Simulation summary

At the LDA level, ZnLiPSe4 (space group I-4) shows a theoretical band gap of 1.46 eV.

According to LDA, strontium metaphosphate (space group P-31m) has an electron effective mass m* of 0.54 m₀.

According to PET-OMAD-S (machine-learned potential), the La-Cu-Zn compound LaCu2Zn2 (space group I4/mmm) has a formation energy per atom of -0.14 eV per atom.

According to HSE12s, the gadolinium gallium oxide Gd3GaO (space group Pm-3m) (uniaxial strain ∥ [001]: -3.6%) (remark: not the ground state) has an electronic density of states near the Fermi level (within about 0.2 eV) of 0.427 states/eV per atom, a spin polarization near the Fermi level of 39.93 %, a maximum local spin moment of 7.201 μB, an E(ε) − E(0) of 9.241 meV/atom and a uniaxial stress (tension positive) of -3.637 GPa.

At the SCAN+rVV10 level, Cs3Au3P2 (space group R-3m) (+0.75% uniaxial strain along [11-20]) shows an average volume per atom of 31.7 Å3/atom.

According to r²SCAN, ScK2SbTe3S (space group Pm) (uniaxial strain ∥ [001]: +1.2%) has an E(ε) − E(0) of 0.583 meV/atom and a uniaxial stress (tension positive) of 0.486 GPa.

At the PBEsol level, the strontium iron phosphide SrFe2P2 (space group I4/mmm) shows a C33 of 90.10 GPa, a C44 of 62.50 GPa, a highest Gamma-point phonon wavenumber of the calculated cell of 433.4 cm⁻¹, a νH of 0.229, a longitudinal sound speed in the polycrystalline material of 5.782 km/s and a polycrystalline shear wave velocity of 3.429 km/s.

At the PET-OMAD-S (machine-learned potential) level, MgZn5Te6 (space group P3m1) shows a formation energy per atom of -0.46 eV per atom.